B1 C1 Co1 La1 in Cc, No. 9
functional: r2SCAN
remark: doubtful: the average over energy may be far from the value at the Fermi level itself, and can even change the other way
DOS within ~0.4 eV of E_F: 0.587 states/eV per atom

D019 MoIr₃, Cr substituting for Mo, substitution level 1/6
functional: PBEsol
DOS within ~0.4 eV of E_F: 0.670 states/eV per atom

B4 In1 Sb5 in Cm, No. 8
functional: PBEsol
DOS within ~0.4 eV of E_F: 0.157 states/eV per atom

Zn1 Zr5 in P4/mmm, No. 123, In substituting for Zn, 25% In substitution
functional: optB86b-vdW
DOS within ~0.4 eV of E_F: 1.208 states/eV per atom

Ca5Cu2Cd in I4/mcm, neutral Cd vacancy, 32-atom cell
functional: r²SCAN+D3(BJ)-ATM+SOC
DOS within ~0.4 eV of E_F: 0.688 states/eV per atom

Al1 Cu7 in Fm3̄m, No. 225, neutral missing Al atom, supercell of 32 atoms
functional: r2SCAN
DOS within ~0.4 eV of E_F: 0.292 states/eV per atom

Rh3Pt in Pm-3m
functional: PBEsol
DOS within ~0.4 eV of E_F: 1.479 states/eV per atom

SrPtAl2Si in Fmm2
functional: PBEsol
DOS within ~0.4 eV of E_F: 0.352 states/eV per atom

La5 O1 Sn3 in Fmmm, No. 69, Cl substituting for O, substitution level 1/4
functional: HSE06
DOS within ~0.4 eV of E_F: 0.688 states/eV per atom

Nb1 Rh7 in Fm3̄m, No. 225, neutral Nb antisite on the Rh site (next to 12 Rh), supercell of 32 atoms
functional: r²SCAN+rVV10+SOC
DOS within ~0.4 eV of E_F: 0.957 states/eV per atom

Nb2MoSe2Te4 in P3m1, P substituting for Se (site 1 of 2), 1 in 8
functional: LDA
remark: doubtful: the cells may differ in a second way, such as a distortion that only some of them made, so their differences needn't come from the stated change
DOS within ~0.4 eV of E_F: 0.670 states/eV per atom

Ga3 Pd1 Pt4 Sr2 in P4̄m2, No. 115, neutral missing Pt atom (site 3 of 3), supercell of 30 atoms
functional: r²SCAN+SOC
DOS within ~0.4 eV of E_F: 0.406 states/eV per atom

Mg1 Pt1 Si1 in Pnma, No. 62
functional: vdW-DF3-opt2
DOS within ~0.4 eV of E_F: 0.305 states/eV per atom

Cu4 La2 Si3 Zn1 in C222, No. 21, As substituting for Si (4-fold site), substitution level 1/9
functional: r2SCAN
DOS within ~0.4 eV of E_F: 0.396 states/eV per atom

Ru1 Si1 Ti1 in Pnma, No. 62
functional: r2SCAN
DOS within ~0.4 eV of E_F: 0.443 states/eV per atom

HfTa5W6 in C2/m, neutral Ta-on-W antisite (14-fold site), 24-atom cell
functional: HSEsol
DOS within ~0.4 eV of E_F: 0.748 states/eV per atom

La1 Mg2 Pt2 in I4/mmm, No. 139, Co substituting for Pt, substitution level 1/10
functional: HISS
DOS within ~0.4 eV of E_F: 0.383 states/eV per atom

In3 Sc12 Zr1 in P4/mmm, No. 123, Sn substituting for In (site 2 of 2), substitution level 1/6
functional: PBEsol
DOS within ~0.4 eV of E_F: 1.382 states/eV per atom

Ru2FeAl in R-3m, Ir substituting for Ru, 1 in 16
functional: PBEsol
DOS within ~0.4 eV of E_F: 0.717 states/eV per atom
total spin moment per cell: 0.081 μB
max. atomic spin moment m_s: 2.786 μB
spin polarization near the Fermi level: -1.28 %

Ir8 Sn15 Zn1 in F4̄3m, No. 216
functional: optB88-vdW
DOS within ~0.4 eV of E_F: 0.468 states/eV per atom

Ga2 Mg1 Pd4 Sc1 in P4/mmm, No. 123, Co substituting for Pd, substitution level 1/16
functional: r²SCAN+rVV10
DOS within ~0.4 eV of E_F: 0.434 states/eV per atom
spin polarization near the Fermi level: -2.82 %
total spin moment per cell: 1.782 μB
max. atomic spin moment m_s: 1.684 μB

Co7 Ni2 Pd1 in P3m1, No. 156, Au substituting for Ni (site 1 of 2), 25% Au substitution
functional: WC
DOS within ~0.4 eV of E_F: 0.984 states/eV per atom
spin polarization near the Fermi level: -63.32 %
total spin moment per cell: 26.56 μB
max. atomic spin moment m_s: 1.802 μB

ordered CaHf₀.₅Zr₀.₅Sb₂ in P2/m, No. 10
functional: HSE06
DOS within ~0.4 eV of E_F: 0.162 states/eV per atom

Mo (molybdenum) in Im3̄m, No. 229, substitutional Sr impurity, 1.85% Sr substitution
functional: PBEsol
DOS within ~0.4 eV of E_F: 0.651 states/eV per atom